Calculated properties

compound; symmetry; case; functional; remark; result
tetragonal ruthenium dioxide (RuO2); P42/mnm; P bound to the Ru vacancy, P next to 6 O; RPBE on rescaled r2SCAN geometries; "not checked against measurements; run without spin, though r2SCAN would give the crystal moments"; "ZPE-uncorrected E_bind(P_i–vacancy) with attraction taken as positive 3.89 eV; P–vacancy binding energy (relative to interstitial P, positive for attraction, with r2SCAN ZPE correction) 3.93 eV"
hexagonal tantalum disilicide (TaSi2); P6222; P bound to the Si vacancy, P next to 5 Ta and 7 Si; r2SCAN meta-GGA; not checked against measurements; "ZPE-uncorrected E_bind(P_i–vacancy) with attraction taken as positive 6.00 eV; ZPE-corrected binding energy of interstitial phosphorus to the vacancy (positive for attraction) 6.02 eV"
Ta2N; P-31m; P trapped at a vacancy of N, the lowest of the inequivalent N sites, P next to 6 Ta; RPBE on rescaled r2SCAN geometries; "not checked against measurements; the lowest interstitial has a host atom off its site, which may take a high barrier to reach; in the undisturbed crystal it would dissolve less, bind to vacancies more strongly and perhaps move faster"; "ZPE-uncorrected E_bind(P_i–vacancy) with attraction taken as positive 2.19 eV; P–vacancy binding energy (relative to interstitial P, positive for attraction, with r2SCAN ZPE correction) 2.19 eV"